First-principles data

The recoil ejection of HfCl from the surface of originally bare monoclinic HfO2(-111) on which O has been replaced by 2 Cl at 0.8 per nm² (outward-normal kick to the whole HfCl group incl. shared ligands, 5 Hf-O, 1 Hf-Cl and 1 Cl-Hf bonds to the surface, Hf 1.77 Å below the highest atom, 1.31 nm² cell, 0 K, one trajectory, 19.6 eV recoil, departing fragment = kicked atoms plus ligands that stayed on them, minus any that broke away) was studied in r²SCAN molecular dynamics (remark: may be off, as the trajectory didn't conserve energy well), where its magnetic moment within the departing fragment's atomic spheres (at 13.9 fs) equals 0.00 μB, its magnetic moment within the departing fragment's atomic spheres (at 25.55 fs) equals 0.00 μB, its magnetic moment within the departing fragment's atomic spheres (at 41.04 fs) equals 0.00 μB, its magnetic moment within the departing fragment's atomic spheres (at 57.25 fs) equals 0.00 μB, its magnetic moment within the departing fragment's atomic spheres (at 77.99 fs) equals 0.00 μB and its magnetic moment within the departing fragment's atomic spheres (at 108.08 fs) equals 0.00 μB.